DFT results

crystal, space group, case, theory, remark, "relaxation volume (charge -1, Fermi level at the valence band top) [Å³]", "relaxation volume (charge -1, Fermi level at the conduction band bottom) [Å³]"
hafnium zirconate, #7, "La_Zr–Ta_Hf pair, ordered alloy, lowest-energy configuration for each charge state", DD-r2SCAN, not checked against measurements, 12.4, 10.2